Calculated properties

PW91 gives ScNi2Si2 [I4/mmm] a D(E) averaged from about 0.4 eV below to about 0.4 eV above EF of 0.642 states/eV per atom. DFT (r2SCAN) predicts that Bi substituting for As (7-fold site) in ZrAs2 [Pnma] (1 in 16) has a D(E) averaged from about 0.4 eV below to about 0.4 eV above EF of 0.178 states/eV per atom. DFT-PBE predicts that tetragonal MnCo [P4/mmm] has a D(E) averaged from about 0.4 eV below to about 0.4 eV above EF of 1.363 states/eV per atom, a spin polarization around the Fermi energy of 27.21 % and a maximum spin magnetic moment on a single atom of 1.045 μ_B. DFT-PBE predicts that a neutral Li-on-Cd antisite in LiAg2Cd [Fm-3m] (32-atom cell) has a D(E) averaged from about 0.4 eV below to about 0.4 eV above EF of 0.311 states/eV per atom.